vdW-DF-C09 predicts that AgAuCoGa (P4mm) (remark: doubtful: it includes the strain energy of another functional's geometry) has an E_form of 0.00 eV per atom.